DFT results

crystal & space group & case & theory & substitution energy [eV] \\
\hline
ordered Ga$_{0.75}$Al$_{0.25}$Sb & Pm & $\mathrm{Cd_{Al}}$, substituted fraction x = 1/4 & SevenNet-0 (machine-learned potential) & 0.26 \\
Au$_3$Ag$_7$In$_2$ intermetallic & P3m1 & $\mathrm{Zn_{Ag}}$ (site 1 of 7), substituted fraction x = 1/28 & PET-MAD-S 1.6 (machine-learned potential) & 0.00 \\